PBEsol predicts that a single Mo adatom on Cu(100) with Cr in a quarter of its top layer (remark: functionals disagree on its spin; the added element's arrangement is assumed) has a nearest Cr neighbor distance at the minimum-energy binding site of 1.89 Å, an adsorption height at the most stable site, measured from the clean surface's topmost atom of 1.36 Å, a Bader charge at the preferred adsorption site of 0.23 e and an absolute Hirshfeld spin moment of the adatom at its most stable site of 0.46 Bohr magnetons.